Computed values

crystal	case	theory	remark	log10 k∞ (s⁻¹), upper bound, 200 °C	log10 k∞ (s⁻¹), upper bound, 300 °C	log10 k∞ (s⁻¹), upper bound, 400 °C
gas-phase reaction GeHF3 → GeHF2 + F	-	a collision-limit estimate on r2SCAN-D4//PBE0-D3(BJ)	not checked against measurements	-39.9	-29.9	-22.8
gas-phase reaction MgClBr → MgCl + Br	-	a collision-limit estimate on CCSD(T)//PBE0-D3(BJ)	not checked against measurements	-27.7	-20.0	-14.6
gas-phase reaction Ni(CO)3(N2) → Ni(CO)3 + N2	-	a collision-limit estimate on ωB97M-V//PBE0-D3(BJ)	not checked against measurements; at the collision or kT/h limit	13.0	13.1	13.1
gas-phase reaction Si(OMe)3(acac) → Si(OMe)3 + acac	acac: acetylacetonato	a collision-limit estimate on ωB97M-V//PBE0-D3(BJ)	not checked against measurements	-26.6	-18.2	-12.3